Calculated properties

1. Zr₅PdGe₂(110) surface (Cmcm, orthorhombic): DFT-r2SCAN specific surface energy 1.9 J/m²
2. A15 Ta₃Si: DFT-r2SCAN D_calc 14.31 g/cm^3, E_coh 7.44 eV atom⁻¹, electronic density of states at the Fermi level N(EF) 1.154 per eV per atom [measured: Ta3Si (PTi3 type, P42/n): density = 14.11 g/cm³]